Simulation summary

Formula, Space group, System, Functional, Remark, Result
AuPd₃Sb₆Sn₂, #148, "neutral Pd antisite on the Sn site, supercell size: 24 atoms", vdW-DF-cx, -, density of states N(E) averaged over approximately EF ± 0.4 eV 0.399 states/eV per atom
FeGe₈La₄Rh₂Ru, #8, -, SCAN+rVV10, doubtful: it includes the strain energy of another functional's geometry, mixing enthalpy with respect to Amm2 La₂FeRhGe₄ and Amm2 La₂RuRhGe₄ -2.122 meV per atom
NiO₈Pt₃, #166, "atomically thin sheet, 1 monolayer", HISS, -, computed electronic band gap 2.86 eV
FeNi₃, #166, "(112̄0)-oriented surface, 4.9 Å thick layer", PBEsol, -, net magnetic moment μ 1.20 Bohr magnetons per atom
Ba₂MgO₆Sb, #225, "substitutional As impurity at the Sb site, site fraction 1/4", r2SCAN, -, substitution energy 0.86 eV
ordered Sn₀.₅Si₀.₅O₂, #9, -, HSE06@PBE, -, computed electronic band gap 4.87 eV
Ge₂Hf₂Ni, #12, -, MACE-MPA-0 (machine-learned potential), without LO-TO splitting, maximum zone-center phonon frequency (no LO-TO splitting) 282 cm^-1
ordered AlP₀.₄Sb₀.₆, #119, "(100)-oriented surface, 4.2 Å thick layer", PBEsol, -, E_vac − E_VBM 5.01 eV
GaPdSc, #187, "(112̄0)-oriented surface, 10.9 Å thick layer", PBEsol, -, surface energy 1.70 J/m^2
Li3NbO4, Pmn21, "neutral Li-on-Nb antisite, 32-atom cell", PBEsol, -, total spin magnetic moment of the cell 4 Bohr magnetons; largest local spin magnetic moment μ_spin 1.154 Bohr magnetons
rutile-type ruthenium(IV) oxide, -, "substitutional Co impurity at the Ru site, Co doping level: 25%", r²SCAN+SOC, -, density of states N(E) averaged over approximately EF ± 0.4 eV 0.521 states/eV per atom
CaLa₂Zn₃, #123, -, r²SCAN+D3(BJ), -, density of states N(E) averaged over approximately EF ± 0.4 eV 0.760 states/eV per atom
tungsten digermanide, #139, "substitutional Na impurity at the W site, site fraction 1/9", PBEsol, -, density of states N(E) averaged over approximately EF ± 0.4 eV 0.245 states/eV per atom
Ti4In, Immm, "(010) surface, 5.8 Å film", r²SCAN+SOC, doubtful: it includes the strain energy of another functional's geometry, surface energy 1.91 J/m^2
Zr5Sn3Si, P63/mcm, "Ga substituting for Si, 1 in 4", LDA, doubtful: it includes the strain energy of another functional's geometry, substitution energy 0.48 eV
AuLaSi, #187, "substitutional Y impurity at the La site, site fraction 1/8", PBEsol, -, substitution energy 0.06 eV
Nb₃Pt₂Ti₄, #164, "(0001)-oriented surface, 8.4 Å thick layer", HSE06, -, work function Φ 3.30 eV
InLa₂Pd₂, #127, "neutral La vacancy, supercell size: 30 atoms", HSE06, -, density of states N(E) averaged over approximately EF ± 0.4 eV 0.534 states/eV per atom
InSbSeTe₂, #166, "atomically thin sheet, N = 2 layers", HSE06+D3, -, electron affinity 4.11 eV
CoPtSi, #216, "(110)-oriented surface, 7.7 Å thick layer", PBEsol, -, net magnetic moment μ 0.15 Bohr magnetons per atom
Cu₂FeRh, #119, "(100)-oriented surface, 5.5 Å thick layer", r2SCAN, -, net magnetic moment μ 1.04 Bohr magnetons per atom
1T-SiTe2, P-3m1, "Se substituting for Si, 5.56% Se", r²SCAN+D3(BJ), -, "lattice constant a 3.792 Å; lattice parameter c 6.716 Å; ⟨dNN⟩ (dopant site, 6-fold coordination) 2.850 Å; ΔV/V (per-atom volumes) 0.393 %"
Zr3TiN4, I4/mmm, "(100) surface, 4.5 Å film", PBEsol, -, computed electronic band gap 0.00 eV
GaBSb2, R3m, -, TPSS, -, density of states N(E) averaged over approximately EF ± 0.4 eV 0.102 states/eV per atom
In₈Sn, #139, "(110)-oriented surface, 20.4 Å thick layer", LDA, doubtful, density of states N(E) averaged over approximately EF ± 0.2 eV 0.469 states/eV per atom
BiSSbSe₄Sn₂, #8, -, PET-OMAD-S+D3(BJ) (machine-learned potential), doubtful: the cell and its end members may not have kept one structure, mixing enthalpy with respect to Cm Sn₂BiSbSe₅ and Cm Sn₂BiSbS₅ 11.03 meV per atom
melilite-type Ba₂FeGe₂O₇, -, "neutral Ba vacancy, supercell size: 48 atoms", vdW-DF-cx, -, total spin magnetic moment of the cell 18 Bohr magnetons; largest local spin magnetic moment μ_spin 3.830 Bohr magnetons
IrNi₅Rh₂, #139, -, r2SCAN, -, formation energy per atom 0.03 eV atom⁻¹
RuN2, Pnnm, "(100) surface, 4.1 Å film", TM, doubtful: it includes the strain energy of another functional's geometry, surface energy 2.63 J/m^2
Fe5Al, C2/m, "Ni substituting for Fe (next to 8 Fe), 1 in 20", r2SCAN, -, "lattice constant a 4.011 Å; b-axis lattice constant 12.01 Å; lattice parameter c 2.993 Å; ⟨dNN⟩ (dopant site, 8-fold coordination) 2.495 Å; ΔV/V (per-atom volumes) -0.028 %"
AuPt, #194, -, EAM (force field), -, V/N 16.0 Å³/atom
SbSc₅Sn₂, #140, "neutral Sb antisite on the Sn site, supercell size: 32 atoms", r2SCAN, -, density of states N(E) averaged over approximately EF ± 0.4 eV 1.063 states/eV per atom